DFT results

Within DFT-PBEsol, YInSSe (#160) is found to have an average electron effective mass of 0.54 mₑ.
Pd₃Au (#139) (8 GPa) was studied in hybrid DFT (HSE06), where its calculated band gap Eg equals 0.00 eV.
Within optPBE-vdW, Y₃PS₂ (#164) is found to have a DOS within ~0.4 eV of EF of 0.391 states/eV per atom.
MnIr₃ (#123) (+2.25% (110) biaxial strain) was studied in DFT (r2SCAN) (remark: not the ground state), where its net magnetic moment μ equals 0.00 μ_B/atom.
Within DFT-PBEsol, V₂NbCN₂ (#44) is found to have a bulk resistivity at room temperature of 27.2 μΩ-cm.
Within hybrid DFT (HSE06), L12 FePt₃ (#221) (+1.6% (001) biaxial strain) (remark: not the ground state) is found to have a lowest Γ-point phonon frequency excluding acoustic modes (imaginary reported as negative) of 104.8 1/cm.
Within DFT (r2SCAN), ZrRhNiZn (#216) is found to have a DOS within ~0.2 eV of EF of 0.705 states/eV per atom and a mean Fermi speed of 3.983 10⁵ m/s.
Rb4SSe (P4/mmm) was studied in PET-OMat-S (machine-learned potential), where its shear modulus (VRH average) equals 6.81 GPa, its Hill-averaged Young's modulus equals 17.66 GPa, its elastic tensor component C11 equals 22.71 GPa, its elastic tensor component C12 equals 11.85 GPa, its elastic tensor component C13 equals 8.53 GPa and its elastic tensor component C33 equals 27.00 GPa.
Within optB88-vdW, 211 MAX phase V₂AlC (under uniaxial strain of +3% in the [1-100] direction) is found to have a DOS within ~0.2 eV of EF of 0.615 states/eV per atom, a strain energy per atom of 9.507 meV atom⁻¹ and a uniaxial stress σ (positive in tension) of 7.984 GPa.
ilmenite-type MgGeO₃ (under uniaxial strain of +1% in the [0001] direction) was studied in DFT-PBEsol, where its strain energy per atom equals 0.688 meV atom⁻¹ and its uniaxial stress σ (positive in tension) equals 2.611 GPa.
RuCuBi₂O₆ (#146) (4 GPa) was studied in DFT (LDA) (remark: not the ground state), where its DOS within ~0.2 eV of EF equals 0.696 states/eV per atom and its max. atomic spin moment ms equals 0.000 μB.
Within DFT (LDA), BaMn₂PAs (#107) is found to have a DOS within ~0.2 eV of EF of 0.680 states/eV per atom, a spin polarisation near the Fermi level of -29.70 % and a max. atomic spin moment ms of 1.419 μB.
NbRu₃Co₂ (#187) was studied in r2SCAN+rVV10, where its formation enthalpy equals 0.22 eV/atom.
Within HSE03, Hf₂AlC (#160) is found to have a volume per atom of 16.6 Å^3/atom.
Within DFT-PBEsol, Cs₂Ca₂PAs (#99) is found to have a static dielectric constant of 12.7.
B₅N₂P₂Sb (#160) was studied in PET-OMat-S (machine-learned potential) (remark: without LO-TO splitting), where its highest-frequency Γ mode without LO–TO splitting equals 1010 1/cm.
Within hybrid DFT (HSE06), AuGaTe₂ (#122) (remark: doubtful: the gap is so narrow that the bands may be inverted) is found to have a harmonic mean of the directional hole effective masses of 0.062 mₑ.
Pd₃PtPb₄ (#6) (using the Pd₃PtSn₄ cell parameters) was studied in HSE12s+SOC, where its DOS within ~0.2 eV of EF equals 0.271 states/eV per atom.
Within HSE12s, Mg₂Sc₂Au₃Zn (#115) is found to have a DOS within ~0.2 eV of EF of 0.435 states/eV per atom.
Within DFT (r2SCAN), Cs₂ZnO₂ (#139) is found to have an average electron effective mass of 0.52 mₑ.
ordered CdSe₀.₈Te₀.₂ (#87) was studied in SevenNet-l3i5 (machine-learned potential), where its formation enthalpy equals -0.44 eV/atom.
Within rSCAN, Ta₅W₃ (#65) is found to have a calculated band gap Eg of 0.00 eV.
gamma TiAl (uniaxial [001] strain of -3%, laterally clamped) was studied in DFT (r2SCAN), where its lowest Γ-point phonon frequency excluding acoustic modes (imaginary reported as negative) equals 298.3 1/cm.
ordered Al₀.₂₅In₀.₇₅Te₂ (#12) (using the AlIn₃Se₈ cell parameters) was studied in HSE06+D3(BJ), where its calculated band gap Eg equals 0.00 eV.
Within PET-OMat-S (machine-learned potential), Cd₂HgZnSe₄ (#8) (+1.6% (001) biaxial strain) is found to have a lowest Γ-point phonon frequency excluding acoustic modes (imaginary reported as negative) of 28.18 1/cm.
half-Heusler LuPtBi was studied in hybrid DFT (HSE06), where its calculated band gap Eg equals 0.00 eV.
Within r2SCAN+D3(BJ), CsCuC₂ (#131) (under uniaxial strain of +1.5% in the [110] direction) is found to have a static dielectric constant of 6.8.
Within WC, Cd3PCl3 (Pm) is found to have an average electron effective mass of 0.22 mₑ.
Within MACE-MPA-0 (machine-learned potential), AgBO₂ (#122) is found to have a volume per atom of 9.5 Å^3/atom.
Within hybrid DFT (HSE06), NaScBi₂O₆ (#146) is found to have a calculated minimum direct energy gap of 1.918 eV.
Within DFT (LDA), Ta₃AlC₂ (#194) (4 GPa) is found to have a DOS within ~0.4 eV of EF of 0.188 states/eV per atom.
Within SevenNet-0+D3(BJ) (machine-learned potential), NaCdI3 (C2/m) is found to have a shear modulus (VRH average) of 5.29 GPa, a Hill-averaged Young's modulus of 14.37 GPa, an isotropic Poisson ratio (VRH) of 0.357, a polycrystalline P-wave velocity of 2.217 km/s, a shear sound speed (polycrystalline) of 1.044 km/s and a θD from elastic constants of 106.6 K.